Calculated properties

Compound; Symmetry; System; Method; Remark; Result
TiNi2Cu; Pmmn; with the a axis shorter than b; r2SCAN meta-GGA; not checked against measurements; "share of the Fermi surface area (open sheets) 83 %; share of the Fermi surface area (closed electron pockets) 11 %; share of the Fermi surface area (closed hole pockets) 6 %"
L10 CuAu; P4/mmm; -; r2SCAN meta-GGA; "not checked against measurements; the lattice has imaginary phonons at 295 K in one or more functionals"; share of the Fermi surface area (open sheets) 100 %